{"formula": "the second transition state in the aqueous oxidation of the In-Sb bond of In(OH)2(H2O)-SbH2 (a cluster model of InSb) by H2O2", "case": "3 further explicit waters, etchant at 1 mol/L, multistep oxidation; at this point: Sb-O forms, In-Sb breaks, O-O breaks and H transfer", "xc": "ωB97M-V/SMD//B3LYP-D4", "remark": "probably too high, as this functional overestimates saddles with a long O-O bond", "intrinsic atomic orbital charge on the leaving Sb [e]": 0.10}